Computed values

Ag self-diffusion along the Σ11 (113)[1-10] symmetric tilt grain boundary in fcc Ag by RPBE (remark: the same calculation in r2SCAN missed its lab check) → silver vacancy formation energy 0.58 eV, E_f(Ag_i) 1.52 eV